When the (010) surface of CdAs (space group Pbca) (11.7 Å film) is calculated with GGA-PBEsol, the theoretical band gap is 0.43 eV. When Sn3GeS6Se2 (space group P1) is calculated with PBE0@PBE, the theoretical band gap is 3.49 eV.